DFT results

We ran r2SCAN molecular dynamics on one impact of a neutral 15 eV He atom on adsorbate-free W(100) (incident along the normal, on a line that passes 0.53 Å from W at the top and 1.73 Å from W 1.5 Å below the top, slab at 0 K) (remark: one trajectory, not a mean) and found that its maximum penetration depth of He below the topmost surface atom (negative if above it) is -0.94 Å, its minimum over time of the distance from the projectile to the nearest W atom is 1.14 Å and its highest recoil energy among the slab's tungsten atoms is 0.78 eV.